DFT results

We ran r2SCAN on intermetallic Hf5RuRh4 [#123] and found that its formation energy from the elements is -0.87 eV/atom.